Calculated properties

| crystal | symmetry | functional | remark | formation energy [eV/atom] | observed |
|---|---|---|---|---|---|
| vacancy-ordered double perovskite Cs2WCl6 | Fm-3m | DFT-PBE | - | -1.46 | formation enthalpy = -1446 kJ/mol (298 K, combustion calorimetry) |
| Ir₃Ti | I4/mmm | PET-OMAD-S (machine-learned potential) | - | -0.60 | - |
| AlCuNi | I4mm | DFT-PBEsol | - | -0.35 | - |
| HfSiC₂ | P4̄m2 | DFT-PBE | - | 0.02 | - |
| ordered In₀.₅Sc₀.₅N | P3m1 | MS2 | doubtful: it includes the strain energy of another functional's geometry | -0.84 | - |
| OsP₂ | Immm | DFT-PBEsol | - | -0.16 | OsP2 (Pnnm): formation enthalpy = -31.5 kcal/mol (298 K) |
| Al₃CuCo | P3m1 | LAK | doubtful: it includes the strain energy of another functional's geometry | -0.28 | - |
| Mg₃P₂ | P3̄m1 | DFT-PBEsol | - | -0.65 | Mg3P2 (Ia-3): formation enthalpy = -464.6 kJ/mol (298 K, relative to white phosphorus) |
| Hf₂TiZrN₄ | I4̄m2 | DFT-r2SCAN | - | -1.89 | - |
| Pd₂Ti | I4/mmm | DFT-PBEsol | - | -0.64 | - |
| TiNb₂C₃ | Immm | DFT (LDA) | - | -0.78 | - |
| TiC₂ | P6/mmm | DFT-PBE | doubtful: it includes the strain energy of another functional's geometry | 0.49 | - |
| TiTaRu2 | P4/mmm | LAK | doubtful: it includes the strain energy of another functional's geometry | -0.65 | - |
| SnCaF₆ | Fm3̄m | DFT-PBEsol | - | -3.08 | - |
| Co₂RhTa | P4/mmm | DFT-PBE | - | -0.34 | - |
| Ga₂InP₃ | I4̄m2 | PBE+D3(BJ) | - | -0.35 | - |
| A15 V₃Ge | Pm3̄n | MACE-MPA-0 (machine-learned potential) | - | -0.33 | formation enthalpy = -141.2 kJ/mol (cubic, 298 K) |
| ordered Ba₀.₇₅Ca₀.₂₅S | Pm3̄m | DFT-PBEsol | - | -2.09 | - |
| AlCu₂Ru | Fm3̄m | MACE-MPA-0 (machine-learned potential) | - | -0.02 | - |
| Ta3Ru2Al | P4/mmm | DFT (LDA) | doubtful: it includes the strain energy of another functional's geometry | -0.22 | - |
| Ga₂AlCu₃O₆ | C2/m | DFT (LDA) | - | -1.85 | - |
| Na5Li3Te4 | P-43m | DFT (LDA) | - | -0.94 | - |
| AlCuTi₂ | I4/mmm | DFT-PBE | doubtful: it includes the strain energy of another functional's geometry | -0.23 | - |
| B₂AsN | P4̄m2 | SCAN | - | 0.00 | - |